First-principles data

gas-phase reaction [MoH4]2 → 2 MoH4 by PBE0-D3(BJ) (remark: not checked against measurements) → dissociation enthalpy (T = 298 K) 218.5 kJ/mol, reaction entropy ΔS_r (298 K, 1 bar) 135 J/(mol K)
gas-phase reaction Ru2O2F8 → 2 RuOF4 by r2SCAN-D4//PBE0-D3(BJ) (remark: not checked against measurements) → ΔH_298 of dissociation 19.2 kJ/mol
the gas-phase reaction [TiCl4]2 → 2 TiCl4 by ωB97M-V//PBE0-D3(BJ) (remark: not checked against measurements; the dimer is a loose pair) → dissociation enthalpy (T = 298 K) 11.5 kJ/mol, ΔG_r at 298 K and 1 bar -27 kJ/mol, ΔG_r at 500 K and 1 bar -58 kJ/mol, ΔG_r at 700 K and 1 bar -90 kJ/mol
gas-phase reaction [MoOF4]2 → 2 MoOF4 by ωB97M-V//PBE0-D3(BJ) (remark: not checked against measurements) → dissociation enthalpy (T = 298 K) 57.0 kJ/mol, ΔG_r at 298 K and 1 bar 7 kJ/mol, ΔG_r at 500 K and 1 bar -29 kJ/mol, ΔG_r at 700 K and 1 bar -64 kJ/mol
gas-phase reaction Ti2F8 → 2 TiF4 by CCSD(T)//PBE0-D3(BJ) (remark: not checked against measurements) → ΔH_298 of dissociation 47.5 kJ/mol
gas-phase reaction [BMe2(OEt)]2 → 2 BMe2(OEt) by r2SCAN-D4//PBE0-D3(BJ) (remark: not checked against measurements) → dissociation enthalpy (T = 298 K) 20.2 kJ/mol
gas-phase reaction [Bi(OtBu)3]2 → 2 Bi(OtBu)3 by ωB97M-V//PBE0-D3(BJ) (remark: not checked against measurements) → dissociation enthalpy (T = 298 K) 73.5 kJ/mol, ΔG_r at 298 K and 1 bar 5 kJ/mol, ΔG_r at 500 K and 1 bar -45 kJ/mol, ΔG_r at 700 K and 1 bar -93 kJ/mol
gas-phase reaction [In(OH)]2 → 2 In(OH) by PBE0-D3(BJ) (remark: not checked against measurements) → dissociation enthalpy (T = 298 K) 147.5 kJ/mol, reaction entropy ΔS_r (298 K, 1 bar) 163 J/(mol K)
gas-phase reaction [TaH5]2 → 2 TaH5 by ωB97M(2)//PBE0-D3(BJ) (remark: not checked against measurements) → dissociation enthalpy (T = 298 K) 315.6 kJ/mol
gas-phase reaction [Zr(NMe2)4]2 → 2 Zr(NMe2)4 by ωB97M(2)//PBE0-D3(BJ) (remark: not checked against measurements) → dissociation enthalpy (T = 298 K) 86.8 kJ/mol
gas-phase reaction [InH2(OH)]2 → 2 InH2(OH) by CCSD(T)//PBE0-D3(BJ) (remark: not checked against measurements) → dissociation enthalpy (T = 298 K) 203.5 kJ/mol
gas-phase reaction [Rh(CO)4]2 → 2 Rh(CO)4 by r2SCAN-D4//PBE0-D3(BJ) (remark: not checked against measurements; the dimer is a loose pair) → dissociation enthalpy (T = 298 K) 161.1 kJ/mol
gas-phase reaction [GaCl2(OAc)]2 → 2 GaCl2(OAc) by ωB97M-V//PBE0-D3(BJ) (remark: not checked against measurements) → dissociation enthalpy (T = 298 K) 110.5 kJ/mol, ΔG_r at 298 K and 1 bar 45 kJ/mol, ΔG_r at 500 K and 1 bar -1 kJ/mol, ΔG_r at 700 K and 1 bar -47 kJ/mol
the gas-phase reaction [BMe2Br]2 → 2 BMe2Br by ωB97M(2)//PBE0-D3(BJ) (remark: not checked against measurements; the dimer is a loose pair) → dissociation enthalpy (T = 298 K) 12.5 kJ/mol
gas-phase reaction [InH2I]2 → 2 InH2I by PBE0-D3(BJ) (remark: not checked against measurements) → dissociation enthalpy (T = 298 K) 111.8 kJ/mol, reaction entropy ΔS_r (298 K, 1 bar) 163 J/(mol K)
gas-phase reaction [W(OMe)5]2 → 2 W(OMe)5 by r2SCAN-D4//PBE0-D3(BJ) (remark: not checked against measurements; a ground state's spin is unsure) → dissociation enthalpy (T = 298 K) 159.4 kJ/mol
gas-phase reaction [ZnH(SMe)]2 → 2 ZnH(SMe) by ωB97M-V//PBE0-D3(BJ) (remark: not checked against measurements) → dissociation enthalpy (T = 298 K) 111.0 kJ/mol, ΔG_r at 298 K and 1 bar 60 kJ/mol, ΔG_r at 500 K and 1 bar 22 kJ/mol, ΔG_r at 700 K and 1 bar -14 kJ/mol
gas-phase reaction Al2(C2H5)6 → 2 Al(C2H5)3 by RPBE//PBE0-D3(BJ) (remark: not checked against measurements) → ΔH_298 of dissociation 5.3 kJ/mol
gas-phase reaction [AlCl2(NEtMe)]2 → 2 AlCl2(NEtMe) by r2SCAN-D4//PBE0-D3(BJ) (remark: not checked against measurements) → dissociation enthalpy (T = 298 K) 274.7 kJ/mol
gas-phase reaction [CaI2]2 → 2 CaI2 by CCSD(T)//PBE0-D3(BJ) (remark: not checked against measurements) → dissociation enthalpy (T = 298 K) 197.1 kJ/mol
gas-phase reaction [La(nPr)3]2 → 2 La(nPr)3 by r2SCAN-D4//PBE0-D3(BJ) (remark: not checked against measurements) → dissociation enthalpy (T = 298 K) 172.8 kJ/mol
gas-phase reaction [Ti(OEt)4]2 → 2 Ti(OEt)4 by ωB97M(2)//PBE0-D3(BJ) (remark: not checked against measurements) → dissociation enthalpy (T = 298 K) 127.7 kJ/mol
gas-phase reaction [La(OH)3]2 → 2 La(OH)3 by r2SCAN-D4//PBE0-D3(BJ) (remark: not checked against measurements) → dissociation enthalpy (T = 298 K) 205.7 kJ/mol
gas-phase reaction [ZnH(OtBu)]2 → 2 ZnH(OtBu) by r2SCAN-D4//PBE0-D3(BJ) (remark: not checked against measurements) → dissociation enthalpy (T = 298 K) 168.1 kJ/mol